First-principles data

Crystal; Space group; System; Functional; Remark; Surface energy [J/m2]; experiment
alpha-GeTe; R3m; (11-20) surface, 6.2 Å film; PET-OMAD-S (machine-learned potential); -; 0.51; -
wurtzite aluminum antimonide(10-10) surface; P63mc; 11.3 Å film; AM05; doubtful: it includes the strain energy of another functional's geometry; 0.53; -
Al5NP4; Imm2; (100) surface, 5.6 Å film; PBE+D3(BJ); doubtful: it includes the strain energy of another functional's geometry; 1.22; -
w-boron nitride(11-20) surface; -; 10.2 Å film; SevenNet-0 (machine-learned potential); -; 2.41; -
WVO4; Cmmm; (010) surface, 13.7 Å film; DFT (PBE); -; 0.70; -
AuCu4; R-3m; (10-11) surface, 6.9 Å film; DFT-LDA; -; 1.59; Cu0.8Au0.2 (alloy): mean surface energy = 1.16 J/m² (1123 K)
MgZnF4; Cmmm; (100) surface, 13.4 Å film; DFT (PBE); -; 0.45; -
Pt2Mo-type VNi2(001) surface; -; 3.8 Å film; DFT (PBEsol); -; 3.10; -
GeAs; I4mm; (100) surface, 5.6 Å film; DFT (PBE); -; 0.57; -
ordered Zr0.5Ti0.5Si(010) surface; Pmc21; 5.2 Å film; SevenNet-l3i5 (machine-learned potential); -; 1.96; -
WGeSi(100) surface; I4mm; 6.5 Å film; DFT (PBEsol); -; 2.60; -
NiPd(11-20) surface; R-3m; 6.6 Å film; PET-OMat-S (machine-learned potential); -; 1.73; -
Rb2SiF6; Fm-3m; (110) surface, 6.1 Å film; DFT (PBE); -; 0.16; -
lanthanum aluminum germanide(110) surface; I41md; 7.7 Å film; DFT (PBEsol); -; 1.17; -
ordered LiCl0.75Br0.25(010) surface; C2/m; 9.1 Å film; DFT (PBEsol); -; 0.35; -
YFe2B2(100) surface; I4/mmm; 5.4 Å film; DFT (PBE); -; 2.59; -
Hf2Ti2C3N(11-20) surface; R-3m; 7.9 Å film; PET-OMAD-S (machine-learned potential); -; 3.41; -
delta-AuSn(11-20) surface; -; 6.5 Å film; DFT-LDA; -; 0.92; -
In3NAs2(100) surface; Imm2; 6.0 Å film; DFT (PBEsol); -; 0.65; -
TaWN2(11-20) surface; P3m1; 4.6 Å film; MACE-MPA-0 (machine-learned potential); -; 1.27; -
Si3Ge2C3(110) surface; Fmm2; 11.9 Å film; DFT (PBEsol); -; 1.73; -
HfSnO4; Cmmm; (010) surface, 6.8 Å film; SevenNet-0+D3(BJ) (machine-learned potential); -; 1.21; -
W2Mo; P-3m1; (10-10) surface, 11.6 Å film; EAM (force field); -; 2.99; -
TiNbSi2(100) surface; Immm; 7.1 Å film; PW91; doubtful: it includes the strain energy of another functional's geometry; 1.91; -
ordered In0.5Al0.5As(10-10) surface; P-3m1; 6.7 Å film; PBEsol+D3(BJ); doubtful: it includes the strain energy of another functional's geometry; 0.99; -
beta-Si3N4; P63/m; (0001) surface, 7.3 Å film; DFT (PBE); -; 2.65; Si3N4 (phase not stated): mean surface energy = 1.8 J/m² (clean powder)
CuNiTe2(10-10) surface; P-3m1; 7.2 Å film; PET-OMat-S (machine-learned potential); -; 0.33; -
AgTlTe(010) surface; Pnma; 4.8 Å film; MACE-MPA-0 (machine-learned potential); -; 0.14; -
Ag2CuSb(100) surface; Pmn21; 9.2 Å film; PBE+D4; doubtful: it includes the strain energy of another functional's geometry; 0.96; -
CuFeOSe; P3m1; (11-20) surface, 3.5 Å film; DFT (PBE); not the ground state; 0.17; -
Ta; Im-3m; (110) surface, 7.0 Å film; DFT (PBE); -; 2.60; Ta (Im-3m): mean surface energy = 2.5 J/m² (solid at melting point)
AuAg2; P-3m1; (0001) surface, 21.7 Å film; r2SCAN meta-GGA; doubtful: it includes the strain energy of another functional's geometry; 1.00; -